DFT results

Formula & Space group & System & Method & Remark & Result \\
\hline
Na4SiGeO6 & Cm, #8 & periodic 1/1 multilayer & MACE-MPA-0 (machine-learned potential) & - & incompressibility 58 GPa \\
Ge4SeSTe2 & Pm & 1 + 1 superlattice & LDA & doubtful: the gap is so narrow that the bands may be crossed or inverted & computed VBM–CBM gap 0.11 eV \\
HfBi2 & P4/nmm & - & GGA-PBEsol & - & formation energy per atom -0.09 eV/atom \\
CaFeRuNi3 & P6/mmm, #191 & periodic 1/1 multilayer & OFR2 & - & near-Fermi-level density of states (DOS, window half-width ≈ 0.4 eV) 1.070 states/eV per atom; spin polarization around the Fermi energy -33.41 %; maximum spin magnetic moment on a single atom 2.860 μB \\